Crystal & Case & Theory & Remark & Added area-specific resistance vs. the undoped boundary [fΩ m²] & RA [fΩ m²] & R̄ [%] & Landauer conductance per unit cross-sectional area [×10¹⁵ S/m²] \\
\hline
Ta at the Σ9 (114)[1$\bar{1}$0] symmetric tilt boundary in face-centred cubic Ir & Ir-site substitution, solute areal density 3.19 nm⁻² & r2SCAN + Landauer transport & this method missed its lab check on pure metals' clean boundaries; a lower structure may exist; may not be converged & 0.164 & 0.714 & 59.4 & 0.8321 \\
H at the Σ5 (310)[001] symmetric tilt grain boundary in bcc W & interstitial, 3.15 solute atoms per nm² & PBEsol + Landauer transport & the same calculation in r2SCAN missed its lab check on pure metals' clean boundaries; may not be converged & 0 & 1.03 & 49.5 & 0.4807 \\